Compound & Space group & Theory & Remark & Result \\
\hline
FeGe53 & F-43m & r²SCAN & - & largest atomic moment 3.08 μB; magnetisation 0.00 T; size of the spin polarisation at Fermi level 0.00 %; lead of parallel spins over the best other order -15 meV per magnetic atom \\
Pd3GeP16F48 & R3m & r²SCAN+rVV10 & the magnetic order is undecided & largest atomic moment 0.49 μB; magnetisation 0.02 T \\
Zr3Co8Al & R3m & r²SCAN & - & largest atomic moment 1.51 μB; magnetisation 0.65 T; size of the spin polarisation at Fermi level 44 %; lead of parallel spins over the best other order 38 meV per magnetic atom \\
CoTc3 & P63/mmc & r²SCAN & the magnetic order is undecided & largest atomic moment 0.92 μB; magnetisation 0.13 T; size of the spin polarisation at Fermi level 44 %; lead of parallel spins over the best other order 1 meV per magnetic atom \\
Rb3O4F & Immm & r²SCAN & the magnetic order is undecided & largest atomic moment 0.34 μB; magnetisation 0.14 T; lead of parallel spins over the best other order 0.0 meV per magnetic atom \\
CrI2Cl & C2/m & r²SCAN+rVV10 & the magnetic order is undecided & largest atomic moment 2.83 μB; magnetisation 0.28 T; lead of parallel spins over the best other order 0.0 meV per magnetic atom \\
Ir2NiU & P4/mmm & r²SCAN & - & largest atomic moment 0.92 μB; magnetisation 0.07 T; size of the spin polarisation at Fermi level 82 % \\
CuPb15S48 & Cm & r²SCAN+rVV10 & the magnetic order is undecided & largest atomic moment 0.38 μB; magnetisation 0.01 T; lead of parallel spins over the best other order -1 meV per magnetic atom \\
CrTlTe2 & P-3m1 & r²SCAN & the magnetic order is undecided & largest atomic moment 3.29 μB; magnetisation 0.00 T; size of the spin polarisation at Fermi level 0.00 %; lead of parallel spins over the best other order -1 meV per magnetic atom \\
OsCd16Hg15O16Se16 & P1 & r²SCAN & the magnetic order is undecided & largest atomic moment 0.31 μB; magnetisation 0.01 T; size of the spin polarisation at Fermi level 26 %; lead of parallel spins over the best other order 4 meV per magnetic atom \\
LaGd15Cu16O48 & R32 & HSE06 & the magnetic order is undecided & largest atomic moment 6.87 μB; magnetisation 0.09 T \\
W2NbFeLi4O12 & P1 & r²SCAN+U & - & largest atomic moment 3.94 μB; magnetisation 0.00 T; lead of parallel spins over the best other order -12 meV per magnetic atom \\
double perovskite MnNiHo2O6 & - & r²SCAN+U & 4f moments left out & largest atomic moment 2.70 μB; magnetisation 0.54 T; lead of parallel spins over the best other order 11 meV per magnetic atom \\
Li12Fe4TaO3(HPO4)3(PO4)4(OH) & P1 & r²SCAN+U & the magnetic order is undecided & largest atomic moment 3.46 μB; magnetisation 0.00 T; lead of parallel spins over the best other order -1 meV per magnetic atom \\
Ni8La15O32 & Cm & r²SCAN & the magnetic order is undecided & largest atomic moment 1.48 μB; magnetisation 0.14 T; size of the spin polarisation at Fermi level 100 %; lead of parallel spins over the best other order -8 meV per magnetic atom \\
Zn2Ni6B & Fm-3m & r²SCAN+rVV10 & the magnetic order is undecided & largest atomic moment 0.10 μB; magnetisation 0.06 T; size of the spin polarisation at Fermi level 62 %; lead of parallel spins over the best other order 1 meV per magnetic atom \\
CrCuO4 & Cmcm & r²SCAN+U+rVV10 & - & largest atomic moment 0.73 μB; magnetisation 0.00 T; lead of parallel spins over the best other order -2 meV per magnetic atom \\
In6ReO12 & R-3 & HSE06 & - & largest atomic moment 0.45 μB; magnetisation 0.00 T; lead of parallel spins over the best other order -1 meV per magnetic atom \\
Ba3Cr4SbP8O32 & P1 & r²SCAN+U & the magnetic order is undecided & largest atomic moment 2.31 μB; magnetisation 0.17 T; lead of parallel spins over the best other order 0.0 meV per magnetic atom \\
PdNa2F5 & C2/m & r²SCAN+rVV10 & - & largest atomic moment 0.43 μB; magnetisation 0.00 T; lead of parallel spins over the best other order -73 meV per magnetic atom \\
GdCo2Ga & Pmma & r²SCAN & the magnetic order is undecided & largest atomic moment 7.18 μB; magnetisation 0.76 T; size of the spin polarisation at Fermi level 33 %; lead of parallel spins over the best other order -28 meV per magnetic atom \\
RhNi5Fe6 & Cmmm & r²SCAN & - & largest atomic moment 3.04 μB; magnetisation 1.81 T; size of the spin polarisation at Fermi level 57 %; lead of parallel spins over the best other order 35 meV per magnetic atom \\
InSr26O27 & Fm-3m & r²SCAN0 & the magnetic order is undecided & largest atomic moment 0.24 μB; magnetisation 0.01 T \\
TiCrN2 & R-3m & r²SCAN+rVV10 & - & largest atomic moment 2.21 μB; magnetisation 0.65 T; size of the spin polarisation at Fermi level 82 %; lead of parallel spins over the best other order 130 meV per magnetic atom \\
AgCo2La2 & Cmmm & r²SCAN & - & largest atomic moment 1.54 μB; magnetisation 0.00 T; size of the spin polarisation at Fermi level 0.00 %; lead of parallel spins over the best other order -29 meV per magnetic atom \\
VY15Se16S16 & P1 & r²SCAN & the magnetic order is undecided & largest atomic moment 1.76 μB; magnetisation 0.02 T; lead of parallel spins over the best other order 0.0 meV per magnetic atom \\
Sc2MnO4 & Fd-3m & r²SCAN+U & - & largest atomic moment 4.12 μB; magnetisation 0.00 T; lead of parallel spins over the best other order -6 meV per magnetic atom \\
Cr7Mg16N24Te & Pm & r²SCAN & the magnetic order is undecided & largest atomic moment 1.31 μB; magnetisation 0.16 T \\
TiMn2Te4 & C2/m & r²SCAN+rVV10 & the magnetic order is undecided & largest atomic moment 4.26 μB; magnetisation 0.65 T; size of the spin polarisation at Fermi level 88 %; lead of parallel spins over the best other order 1 meV per magnetic atom \\
elpasolite GdNaCs2Cl6 & - & r²SCAN & the magnetic order is undecided & largest atomic moment 6.94 μB; magnetisation 0.26 T; lead of parallel spins over the best other order 0.0 meV per magnetic atom \\
Sb4P3O16S & Cm & vdW-DF-cx & the magnetic order is undecided & largest atomic moment 0.15 μB; magnetisation 0.03 T \\
Cu4O9P2 & P-1 & r²SCAN & - & largest atomic moment 0.67 μB; magnetisation 0.00 T; lead of parallel spins over the best other order -18 meV per magnetic atom \\